DFT results

Q: What does HSE06 give for Ca4N2S in Pnma?
A: The calculated band gap is 3.01 eV.

Q: What does r2SCAN+rVV10 give for the (011̄) face of AsTeSe₂ in P1 (remark: from the mean of two faces 0.7 eV apart)?
A: The semilocal electron affinity is 4.66 eV and the semilocal ionisation energy is 5.17 eV.

Q: What does r2SCAN+rVV10 give for dhcp La in P6₃/mmc?
A: The magnetic moment is 0.00 μB/atom.

Task: estimate the r²SCAN result for ScSeF in Cmcm.
Answer: volume 18.3 Å³/atom

Task: estimate the r²SCAN result for NbRbN₂ in Pbca.
Answer: shear modulus 30 GPa and Young's modulus 75 GPa

Task: estimate the r²SCAN result for MgKAsO₄ in R3̄.
Answer: bulk modulus 65 GPa

Q: What does r2SCAN+U give for W₁₂VSc₁₁O₄₈ in P2/m?
A: The largest atomic moment is 1.55 μB, the magnetisation is 0.00 T and the lead of parallel spins over the best other order is -1 meV per magnetic atom.

Task: estimate the PBEsol result for SrGe₇P₁₀ in P1.
Answer: magnetic moment 0.00 μB/atom

Q: What does r²SCAN give for La₂Se₃O₉ in Pnma?
A: The shear modulus is 27 GPa and the Young's modulus is 70 GPa.

Task: estimate the r²SCAN result for the (213̄2) face of Be₂Pt₃ in P3̄m1.
Answer: work function 4.99 eV

Task: estimate the r²SCAN result for RuAl₂₀Y₁₁O₄₈ in F222 (remark: the magnetic order is undecided).
Answer: magnetic moment 0.04 μB/atom

Q: What does r²SCAN give for Ra3Er2O5I2 in I4/mmm?
A: The volume is 24.1 Å³/atom.

Q: What does r²SCAN give for the (201) face of InPd₂Hf₂ in P4/mbm?
A: The adsorption energy of F by r2SCAN is -2.487 eV.

Task: estimate the r²SCAN result for Al₂Ag₃Ba in Cmcm.
Answer: magnetic moment 0.00 μB/atom

Q: What does r²SCAN give for Co3V2O8 in Cmce?
A: The formation energy is -1.95 eV/atom.

Task: estimate the r2SCAN+U result for a neutral O vacancy in GaCrO3 in R-3 (O-rich).
Answer: formation energy 5.46 eV